Computed values

According to r²SCAN+rVV10, Cu(111) with adsorbed CF₂ and no other surface species or termination layer (associative (non-dissociative) adsorption at 1.14 nm⁻²) (remark: this method missed its lab check) has an E_ads (negative for stable adsorption) of -1.67 eV. At the rev-vdW-DF2//r²SCAN+rVV10 level, CHF₃ on clean anatase TiO₂(101) (associative (non-dissociative) adsorption at 0.86 nm⁻²) (remark: not checked against measurements) shows an E_ads (negative for stable adsorption) of -0.38 eV.